Computed values

Ti5GeSb2 (I4/mcm); r2SCAN; bulk modulus K 130 GPa
Ag2Zn7 (Cmcm); r2SCAN; bulk modulus K 101 GPa